The (110) surface of TaNb2N5 (Cmc21) was studied in r2SCAN meta-GGA, where its E_surf equals 1.12 J/m^2.
Within r2SCAN meta-GGA, VCr2As3 (P6_3/mcm, #193) is found to have a shear modulus of 59 GPa and a Young's modulus of 149 GPa.
Cr3TiTe6 (P-31m, #162) was studied in SCAN, where its formation enthalpy equals -0.47 eV per atom.
Lu3MgZrN5 (Cm, #8) was studied in r2SCAN meta-GGA, where its volumetric mass density equals 9.34 g/cc.